With r2SCAN+rVV10 with HSE06 band edges, we obtain for a body-centered tetragonal In(101)/cubic ScF3(110) stack (remark: this method failed a lab check: a barrier's change between two metals on one substrate) an Ec − EF at the interface of 0.697 eV and an EF − Ev at the interface of 8.10 eV. With r2SCAN with HSE06 band edges, we obtain for Ba on a GaP(001) substrate (remark: this method failed a lab check: a barrier's change between two contacts on one III–V crystal; this method failed a lab check: a barrier's change between two nitrides or other such compounds on Si or Ge) an Ec − EF at the interface of 1.23 eV and an EF − Ev at the interface of 1.01 eV. With r2SCAN+rVV10 with HSE06 band edges, we obtain for a body-centered tetragonal In(101)/trigonal HfS2(0001) stack (remark: this method failed a lab check: a barrier's change between two metals on one substrate) an Ec − EF at the interface of 0.249 eV and an EF − Ev at the interface of 1.60 eV. With r2SCAN with HSE06 band edges, we obtain for Ti on Cd2SeTe(001) (remark: this method failed a lab check: a barrier's change between two contacts on one III–V crystal; this method failed a lab check: a barrier's change between two nitrides or other such compounds on Si or Ge) an Ec − EF at the interface of -0.0854 eV and an EF − Ev at the interface of 1.18 eV. With r2SCAN+rVV10 with HSE06 band edges, we obtain for Im-3m Li(110) on P63mc AlN(11-20), fit 2 (remark: this method failed a lab check: a barrier's change between two metals on one substrate) an Ec − EF at the interface of 2.40 eV and an EF − Ev at the interface of 3.24 eV. Calculations on Co on a BeTe(001) substrate with r2SCAN with HSE06 band edges (remark: this method failed a lab check: a barrier's change between two contacts on one III–V crystal; this method failed a lab check: a barrier's change between two nitrides or other such compounds on Si or Ge) yield an Ec − EF at the interface of 2.15 eV and an EF − Ev at the interface of 0.261 eV. With r2SCAN+rVV10 with HSE06 band edges, we obtain for an orthorhombic Ni2Ge(101)/tetragonal SnO2(110) stack (remark: this method failed a lab check: a barrier's change between two metals on one substrate) an Ec − EF at the interface of -0.0417 eV and an EF − Ev at the interface of 2.89 eV. With r2SCAN+rVV10 with HSE06 band edges, we obtain for a hexagonal Hf(10-10)/hexagonal GaN(10-10) stack (remark: this method failed a lab check: a barrier's change between two metals on one substrate) an Ec − EF at the interface of 1.08 eV and an EF − Ev at the interface of 2.12 eV. Calculations on Pnma ZrPtGe(100) on Fm-3m LiF(100) with r2SCAN+rVV10 with HSE06 band edges (remark: this method failed a lab check: a barrier's change between two metals on one substrate) yield an Ec − EF at the interface of 4.48 eV and an EF − Ev at the interface of 7.37 eV. Calculations on Pnma SrRuO3(100) on Fd-3m Mg2GeO4(110) with r2SCAN+rVV10 with HSE06 band edges (remark: this method failed a lab check: a barrier's change between two metals on one substrate) yield an Ec − EF at the interface of 2.06 eV and an EF − Ev at the interface of 3.19 eV. With r2SCAN+rVV10 with HSE06 band edges, we obtain for 1L-ZrSe3 in contact with NbSe2 (remark: this method failed a lab check: a barrier's change between two contacts, against spectra) an Ec − EF at the interface of 0.996 eV and an EF − Ev at the interface of 0.228 eV. Calculations on PtSi on AlSb(001) with r2SCAN with HSE06 band edges (remark: this method failed a lab check: a barrier's change between two contacts on one III–V crystal; this method failed a lab check: a barrier's change between two nitrides or other such compounds on Si or Ge) yield an Ec − EF at the interface of 0.930 eV and an EF − Ev at the interface of 0.641 eV. With r2SCAN+rVV10 with HSE06 band edges, we obtain for a cubic Ir(100)/orthorhombic MoO3(100) stack (remark: this method failed a lab check: a barrier's change between two metals on one substrate) an Ec − EF at the interface of 0.254 eV and an EF − Ev at the interface of 2.95 eV. With r2SCAN+rVV10 with HSE06 band edges, we obtain for a fcc Al(111)/cubic CaO(100) stack (remark: this method failed a lab check: a barrier's change between two metals on one substrate) an Ec − EF at the interface of 1.07 eV and an EF − Ev at the interface of 4.24 eV. With r2SCAN+rVV10 with HSE06 band edges, we obtain for a B2 HoRh(100)/cubic SrTe(100) stack (remark: this method failed a lab check: a barrier's change between two metals on one substrate; 4f levels left out) an Ec − EF at the interface of 0.339 eV and an EF − Ev at the interface of 1.86 eV. Calculations on the Rh(001)/YVO4(100) (zircon structure) interface with r2SCAN+rVV10 with HSE06 band edges yield an Ec − EF at the interface of 0.661 eV. With r2SCAN+rVV10 with HSE06 band edges, we obtain for a fcc Pt(111)/cubic ZnS(111)A stack, coincidence cell 3 (remark: this method failed a lab check: a barrier's change between two metals on one substrate) an Ec − EF at the interface of 2.20 eV and an EF − Ev at the interface of 1.20 eV. As measured, Pt on ZnS has a Schottky barrier for electrons of 1.84 eV (300 K, vacuum cleaved, photoresponse). With r2SCAN+rVV10 with HSE06 band edges, we obtain for a cubic ZrB12(100)/hexagonal AlN(11-20) stack (remark: this method failed a lab check: a barrier's change between two metals on one substrate) an Ec − EF at the interface of 2.73 eV and an EF − Ev at the interface of 2.92 eV. With r2SCAN with HSE06 band edges, we obtain for NiAs on InP(110) (remark: this method failed a lab check: a barrier's change between two contacts on one III–V crystal; this method failed a lab check: a barrier's change between two nitrides or other such compounds on Si or Ge) an Ec − EF at the interface of 0.296 eV and an EF − Ev at the interface of 1.04 eV. With r2SCAN+rVV10 with HSE06 band edges, we obtain for Pnma SrRuO3(010) on Pnma SrZrO3(010) (remark: this method failed a lab check: a barrier's change between two metals on one substrate) an Ec − EF at the interface of 2.46 eV and an EF − Ev at the interface of 2.84 eV. Calculations on Aem2 Ta3S2(010) on Fm-3m LiBr(100) with r2SCAN+rVV10 with HSE06 band edges (remark: this method failed a lab check: a barrier's change between two metals on one substrate) yield an Ec − EF at the interface of 4.08 eV and an EF − Ev at the interface of 2.06 eV. With r2SCAN with HSE06 band edges, we obtain for Y on an InP(001) substrate (remark: this method failed a lab check: a barrier's change between two contacts on one III–V crystal; this method failed a lab check: a barrier's change between two nitrides or other such compounds on Si or Ge) an Ec − EF at the interface of -0.0648 eV and an EF − Ev at the interface of 1.40 eV. Calculations on an orthorhombic Co2Si(001)/chalcopyrite AgAlTe2(110) stack with r2SCAN+rVV10 with HSE06 band edges (remark: this method failed a lab check: a barrier's change between two metals on one substrate) yield an Ec − EF at the interface of 0.992 eV and an EF − Ev at the interface of 0.970 eV. Calculations on monolayer Sb2Te3 on Sb(0001) with r2SCAN+rVV10 with HSE06 band edges (remark: this method failed a lab check: a barrier's change between two contacts, against spectra) yield an Ec − EF at the interface of -0.240 eV and an EF − Ev at the interface of 0.974 eV. With r2SCAN+rVV10 with HSE06 band edges, we obtain for a monoclinic Ta2Se3(10-1)/antifluorite K2Te(110) stack (remark: this method failed a lab check: a barrier's change between two metals on one substrate) an Ec − EF at the interface of 1.91 eV and an EF − Ev at the interface of 0.874 eV. Calculations on a cubic Ta3Al2C(110)/orthorhombic Sr2SnS4(010) stack with r2SCAN+rVV10 with HSE06 band edges (remark: this method failed a lab check: a barrier's change between two metals on one substrate) yield an Ec − EF at the interface of 1.03 eV and an EF − Ev at the interface of 2.55 eV. With r2SCAN+rVV10 with HSE06 band edges, we obtain for Pm-3m HoTl(100) on Fm-3m KF(100) (remark: this method failed a lab check: a barrier's change between two metals on one substrate; 4f levels left out) an Ec − EF at the interface of 0.299 eV and an EF − Ev at the interface of 8.10 eV. With r2SCAN+rVV10 with HSE06 band edges, we obtain for a fcc Au(111)/cubic Bi2Sn2O7(110) stack (remark: this method failed a lab check: a barrier's change between two metals on one substrate) an Ec − EF at the interface of 1.11 eV and an EF − Ev at the interface of 2.40 eV. Calculations on a cubic BaMoO3(110)/orthorhombic SrHfO3(001) stack, coincidence cell 3 with r2SCAN+rVV10 with HSE06 band edges (remark: this method failed a lab check: a barrier's change between two metals on one substrate) yield an Ec − EF at the interface of 2.01 eV and an EF − Ev at the interface of 3.73 eV. With r2SCAN with hybrid band edges, we obtain for amorphous BaTiO3/4H-SiC (remark: a learned potential made the glass; this method failed a lab check: barrier for electrons) a ΔEc (insulator minus the semiconductor) of 0.395 eV. With r2SCAN+rVV10 with HSE06 band edges, we obtain for monolayer WSe2 on HfTe2 (remark: this method failed a lab check: a barrier's change between two contacts, against spectra) an Ec − EF at the interface of 1.34 eV and an EF − Ev at the interface of 0.413 eV. With r2SCAN+rVV10 with HSE06 band edges, we obtain for a C15 ZrW2(100)/hexagonal GaN(11-20) stack (remark: this method failed a lab check: a barrier's change between two metals on one substrate) an Ec − EF at the interface of 0.819 eV and an EF − Ev at the interface of 2.38 eV.